formula & symmetry & case & theory & remark & result \\
\hline
β-La2WO6 & - & antisite lanthanum on the tungsten sublattice, site 4a: 0.04 0.38 0.13 & DD-RSH-CAM & - & (3+/2+) defect level above the top of the valence band 2.07 eV; (3+/2+) defect level below the bottom of the conduction band 3.73 eV; (2+/+) defect level above the top of the valence band 2.22 eV; (2+/+) defect level below the bottom of the conduction band 3.57 eV; (+/−) defect level above the top of the valence band 2.43 eV; (+/−) defect level below the bottom of the conduction band 3.37 eV \\
Pr2Mn3Sb4S12 & P-1 & (0 1 -1) surface plane, top layer S, then Sb and, on the other side, top layer S, then S & r²SCAN & - & mean surface energy γ 0.37 J m⁻²; onset of empty surface states below the bulk CB edge 0.94 eV; mean surface stress (fxx + fyy)/2 (tension positive) 0.5 N/m \\
Ba3As14 & P2_1/c & (0 1 0) surface plane, top layer a half-occupied layer of BaAs2, then As, As, As, Ba, As, 2 As, 2 As, As, Ba, As, As, As and BaAs2 & r2SCAN+rVV10 & - & specific surface energy 0.48 J m⁻² \\
Mg5Ga2 & Ibam & (0 2 1) surface plane, top layer Mg, then Mg and MgGa2 & r²SCAN & - & vacuum work function 3.85 eV \\
C4H20MnN4Te2 & C2/c & neutral hydrogen-site vacancy, Wyckoff site 8f, x = 0.06, y = 0.12, z = 0.33, H-rich chemical potential & r2SCAN+rVV10 & - & unrelaxed defect formation energy 1.85 eV; change in total magnetic moment 1 Bohr magnetons \\
rutile SnO2 & P4_2/mnm & substitutional gadolinium impurity at the tin site & r2SCAN with HSE06 band edges & further charges may be stable & number of unpaired non-4f electrons (q = 0) 1; number of unpaired non-4f electrons (q = -1) 0.00 \\
W2O3(PO4)2 & Pnma & substitutional nitrogen impurity at the oxygen site, 4c site at fractional coordinates (0.49, 0.25, 0.11), growth optimized for forming this defect & r2SCAN with HSE06 band edges & further charges may be stable & ΔEf(q = +3) with the Fermi energy at the VBM -1.16 eV; ΔEf(q = +2) with the Fermi energy at the VBM -0.34 eV; ΔEf(q = +1) with the Fermi energy at the VBM 1.68 eV; ΔEf(q = 0) with the Fermi energy at the VBM 3.90 eV; ΔEf(q = -1) with the Fermi energy at the VBM 5.98 eV \\
Ca2V2O7 & P-1 & - & r²SCAN & - & cell volume per atom 13.1 A^3/atom \\